Computed values

compound  space group  system  functional  average DOS within approximately ±0.2 eV of the Fermi level [states/eV per atom]  ΔE vs. the undeformed cell [meV/atom]  average in-plane normal stress (+ tensile, − compressive) [GPa]
Ge<sub>2</sub>C<sub>3</sub>  R3m  -2.25% biaxial strain parallel to (0001), zero out-of-plane strain  r²SCAN+rVV10  0.114  15.92  -10.40